Computed values

With r²SCAN with spin–orbit coupling, we obtain for free carriers (electrons) in KTiPSe₅ (C2/m) (remark: The undoped crystal's own electrons and holes change the coefficient by 10 μV/K or more up to 10¹⁹ per cm³ at 900 K, and the second set's often at heavier doping and lower temperature too. Those values hang on the gap, and on giving electrons and holes the same relaxation time. r2SCAN usually makes a gap too narrow. HSE06 gives these bands a gap of 1.63 eV) a (S²σ/τ)_max at room temperature of 9.2 ×10¹⁰ W/(m K² s), a (S²σ/τ)_max at T = 600 K of 11 ×10¹⁰ W/(m K² s) and a (S²σ/τ)_max at T = 900 K of 11 ×10¹⁰ W/(m K² s).